Calculated properties

gaseous cyclo[C(CH2CH3)(SiCl3)CHCHCHCH] / PBE0-D3(BJ) / r_max(Si–Cl) 2.05 Å
wurtzite Al0.67Sc0.33N(0001) film sandwiched between two Al(111) electrodes under short-circuit boundary conditions, 8 cation planes thick, ordered alloy with zigzag chains of the rarer cation, fcc Al strained to fit the film, abrupt single-domain model, with 1/3 F added for each outermost cation at its top interface, polarized away from the top interface / PBEsol with a finer k-mesh on r2SCAN+rVV10 geometries (remark: not checked against measurements; an electrode reconstructed; an electrode reconstructed in the reference capacitor; includes any change in the interface's reconstruction) / energy change from the stoichiometric interface (relative to F2 at 0 K, uncorrected) -3.49 eV per F added